Calculated properties

## α-cristobalite SiO2(101) surface with 4.9 single silanols/nm², etch step (*O)TiF3 + HF(g) → *OH + TiF4(g) (HF breaking the last Ti-O back bond; once the site has reacted with 2 HF; Ti in place of the reacting Si atom; the site also has a dative bond to *OH), 1.63 nm² slab model
r2SCAN+rVV10 results
calculated band gap of the thin slab before the reaction step, including surface states: 4.39 eV
calculated band gap of the thin slab at the transition state, including surface states: 3.95 eV
calculated band gap E_g of the thin slab after reaction (surface states included, any gas-phase product removed): 6.46 eV